We ran r2SCAN+rVV10 with HSE06 band edges on the BaS(100)/PdS(001) heterointerface and found that its valence offset (film less substrate) is -0.307 eV and its conduction offset (film less substrate) is 1.88 eV.

When the LiCl(100)/SiO2(001) (P41212) heterointerface is calculated with r2SCAN+rVV10 with HSE06 band edges, the valence offset (film less substrate) is 0.700 eV and the conduction offset (film less substrate) is 1.04 eV.

When Fm-3m MgO(100) on Cmce LaOS(201) is calculated with r2SCAN+rVV10 with HSE06 band edges, the valence offset (film less substrate) is -1.68 eV and the conduction offset (film less substrate) is 2.49 eV.

When the LiBr(100)/KF(100) heterointerface is calculated with r2SCAN+rVV10 with HSE06 band edges, the valence offset (film less substrate) is 2.02 eV and the conduction offset (film less substrate) is -0.247 eV.